DFT results

## Nb6Cu7 [R-3m]
PET-OMat-S (machine-learned potential) results
lowest q = 0 optical phonon frequency ν_opt (minus sign if imaginary): 89.89 cm⁻¹

## Pb2LaNbO6 [C2/m]
DFT-PBEsol results
lowest q = 0 optical phonon frequency ν_opt (minus sign if imaginary): -70.80 cm⁻¹

## ordered Y2In0.5Ga0.5N [P-6m2]
MACE-MPA-0 (machine-learned potential) results
lowest q = 0 optical phonon frequency ν_opt (minus sign if imaginary): 52.65 cm⁻¹

## ordered ZnS0.5Se0.25Te0.25 [P3m1]
PET-MAD-S 1.6 (machine-learned potential) results
lowest q = 0 optical phonon frequency ν_opt (minus sign if imaginary): 26.66 cm⁻¹

## CaPd4O8 [R-3m]
MACE-MPA-0 (machine-learned potential) results
lowest q = 0 optical phonon frequency ν_opt (minus sign if imaginary): 113.6 cm⁻¹

## W2InC [P6_3/mmc]
PET-OMat-S (machine-learned potential) results
lowest q = 0 optical phonon frequency ν_opt (minus sign if imaginary): 42.09 cm⁻¹

## Ru7Rh2Ni [P3m1]
DFT-PBEsol results
lowest q = 0 optical phonon frequency ν_opt (minus sign if imaginary): 47.18 cm⁻¹

## Mg3SnPb2As3Sb3 [Cm]
PET-MAD-S 1.6 (machine-learned potential) results
lowest q = 0 optical phonon frequency ν_opt (minus sign if imaginary): 30.51 cm⁻¹

## Bi2Pb2O7 [Fd-3m]
MACE-MPA-0 (machine-learned potential) results
lowest q = 0 optical phonon frequency ν_opt (minus sign if imaginary): -59.98 cm⁻¹

## TaCu2Al5 [I4/mmm]
MACE-MPA-0 (machine-learned potential) results
lowest q = 0 optical phonon frequency ν_opt (minus sign if imaginary): 98.90 cm⁻¹

## Pt5Au3 [R-3m]
SevenNet-0 (machine-learned potential) results
lowest q = 0 optical phonon frequency ν_opt (minus sign if imaginary): 31.53 cm⁻¹

## Pb2SnSSe2 [P-3m1]
AM05 results
lowest q = 0 optical phonon frequency ν_opt (minus sign if imaginary): 50.29 cm⁻¹

## UCuP2 [P4/nmm]
DFT-PBEsol results
lowest q = 0 optical phonon frequency ν_opt (minus sign if imaginary): 72.76 cm⁻¹

## CsRbNaYCl6 [F-43m], -1.6% biaxial strain in the (001) plane
DFT-PBEsol results
lowest q = 0 optical phonon frequency ν_opt (minus sign if imaginary): -47.86 cm⁻¹
one-third of the trace of the high-frequency dielectric tensor: 2.832
zero-frequency electronic refractive index (directional average): 1.683
birefringence Δn (ne − no): 0.000

## Pt3CoGe4 [Pm]
DFT-PBEsol results
lowest q = 0 optical phonon frequency ν_opt (minus sign if imaginary): 66.48 cm⁻¹

## RuPd3Co2Si3 [Amm2]
PET-OMat-S (machine-learned potential) results
lowest q = 0 optical phonon frequency ν_opt (minus sign if imaginary): 86.79 cm⁻¹

## MoCu3Te4 [P-43m]
DFT (LDA) results
lowest q = 0 optical phonon frequency ν_opt (minus sign if imaginary): 55.99 cm⁻¹

## Ti3MoN4 [R-3m]
MACE-MPA-0 (machine-learned potential) results
lowest q = 0 optical phonon frequency ν_opt (minus sign if imaginary): 110.5 cm⁻¹

## ordered Ca2NCl0.5I0.5 [R-3m]
PET-OMat-S+D3(BJ) (machine-learned potential) results
lowest q = 0 optical phonon frequency ν_opt (minus sign if imaginary): 65.79 cm⁻¹

## BaTiIrGa [F-43m]
PET-OMAD-S (machine-learned potential) results
lowest q = 0 optical phonon frequency ν_opt (minus sign if imaginary): 92.89 cm⁻¹

## Ag3Cd [Pm-3m]
PET-OMAD-S (machine-learned potential) results
lowest q = 0 optical phonon frequency ν_opt (minus sign if imaginary): 106.2 cm⁻¹

## Al3PAs2 [Immm]
MACE-MPA-0 (machine-learned potential) results
lowest q = 0 optical phonon frequency ν_opt (minus sign if imaginary): 98.81 cm⁻¹

## C14H10 [P21]
HSE06+D3(BJ) results
lowest q = 0 optical phonon frequency ν_opt (minus sign if imaginary): 31.85 cm⁻¹

## AuZn2 [Immm]
PET-OMat-S (machine-learned potential) results
remark: doubtful
lowest q = 0 optical phonon frequency ν_opt (minus sign if imaginary): 99.93 cm⁻¹

## WTa6 [I4/mmm]
EAM (force field) results
lowest q = 0 optical phonon frequency ν_opt (minus sign if imaginary): 64.59 cm⁻¹

## Hf2RhAu3 [P4mm]
PET-MAD-S 1.6 (machine-learned potential) results
lowest q = 0 optical phonon frequency ν_opt (minus sign if imaginary): 66.09 cm⁻¹

## CoPt2Ni5 [Cmmm]
EAM (force field) results
lowest q = 0 optical phonon frequency ν_opt (minus sign if imaginary): 70.50 cm⁻¹

## Zr3W3Ir2 [Pmm2]
DFT-PBEsol results
lowest q = 0 optical phonon frequency ν_opt (minus sign if imaginary): 64.99 cm⁻¹

## Ga2PAs [P3m1], on the lattice of In2PAs
DFT-PBEsol results
lowest q = 0 optical phonon frequency ν_opt (minus sign if imaginary): 55.11 cm⁻¹

## Rb2NaP [P6_3/mmc]
SevenNet-0 (machine-learned potential) results
lowest q = 0 optical phonon frequency ν_opt (minus sign if imaginary): 46.59 cm⁻¹

## Na2PbSiSe4 [I-42m]
DFT-PBEsol results
lowest q = 0 optical phonon frequency ν_opt (minus sign if imaginary): -30.88 cm⁻¹
one-third of the trace of the high-frequency dielectric tensor: 7.206
zero-frequency electronic refractive index (directional average): 2.684
birefringence Δn (ne − no): 0.573

## CaMgZnSi2 [I-4m2]
DFT-PBEsol results
lowest q = 0 optical phonon frequency ν_opt (minus sign if imaginary): 93.76 cm⁻¹